First-principles data

crystal	symmetry	case	functional	remark	formation enthalpy [eV]
orthorhombic HfV$_{6}$Ga$_{6}$	Immm, No. 71	neutral Ga vacancy (7-fold site), vs. pure elements, 26 atoms/cell	HSE	doubtful: it includes the strain energy of another functional's geometry	2.75
tetragonal MgLaZnIn$_{2}$	I$\bar{4}$m2, No. 119	neutral Mg vacancy, vs. pure elements, 25 atoms/cell	PET-OMat-S (machine-learned potential)	-	0.12
monoclinic Ga$_{3}$Al$_{3}$P$_{5}$As	P2, No. 3	neutral P vacancy (site 2 of 3), vs. pure elements, 24 atoms/cell	GGA-PBEsol	-	3.54
tetragonal ordered La$_{7}$In$_{0.5}$Al$_{0.5}$	P4/mmm, No. 123	neutral In antisite on the La site (site 3 of 5), vs. pure elements, 32 atoms/cell	GGA-PBEsol	-	-0.34
HfTi4Te10	P-3m1	neutral Ti-on-Te antisite (site 4 of 5), 45-atom cell, from the pure elements	r²SCAN+D3(BJ)-ATM	doubtful: it includes the strain energy of another functional's geometry	3.47
Ti5CuSb2	C2/c	neutral Ti vacancy (15-fold site), 32-atom cell, from the pure elements	GGA-PBEsol	-	2.20
trigonal Ti$_{6}$AuAs$_{2}$	P31m, No. 157	neutral Ti antisite on the As site, vs. pure elements, 27 atoms/cell	HSE	doubtful: it includes the strain energy of another functional's geometry	4.12
orthorhombic Pd$_{13}$In$_{3}$	Amm2, No. 38	neutral Pd vacancy (site 4 of 7), 32-atom supercell, Pd-rich conditions	MACE-MPA-0 (machine-learned potential)	-	1.23
tetragonal CdZn$_{2}$SeTe$_{2}$	I$\bar{4}$m2, No. 119	neutral Zn antisite on the Cd site, vs. pure elements, 30 atoms/cell	WC	doubtful: it includes the strain energy of another functional's geometry	0.01
monoclinic K$_{2}$AuAsS$_{4}$	P2$_{1}$/m, No. 11	neutral As vacancy, vs. pure elements, 32 atoms/cell	HSE	doubtful: it includes the strain energy of another functional's geometry	2.42
tetragonal Ta$_{2}$NbIr	P4$_{2}$/mmc, No. 131	neutral Nb vacancy, vs. pure elements, 32 atoms/cell	SOGGA	doubtful: it includes the strain energy of another functional's geometry	3.91
triclinic Cd$_{3}$Zn$_{3}$S$_{4}$Se$_{2}$	P1, No. 1	neutral Se antisite on the S site (site 1 of 2), vs. pure elements, 36 atoms/cell	PET-OMat-S (machine-learned potential)	-	0.15